Calculated properties

## F_i point defect near the interface of a-HfO2 on a-InGaZn4O7, 4.6 Å into the amorphous HfO2 from interface 1, bonded to 2 Hf at charge +1, bonded to 3 Hf at charge -1
r²SCAN results
remark: one site in one model; a metastable level in HSE06; includes a wider rearrangement of the stack; the same calculation in HSE06 missed its lab check
0/-1 CTL referenced to the VBM of amorphous InGaZn4O7: 0.45 eV

## N on O's site with added H near the interface of amorphous Al2O3 on amorphous InGaZn4O7, 2.2 Å into the amorphous InGaZn4O7 from interface 1
r²SCAN results
remark: one site in one model; one charge is only metastable; the glass itself may hold the carrier; the passivant doesn't stay bonded at the defect; includes a wider rearrangement of the stack; its depth differs with its charge; the same calculation in HSE06 missed its lab check
+3/+2 CTL referenced to the VBM of amorphous InGaZn4O7: -0.04 eV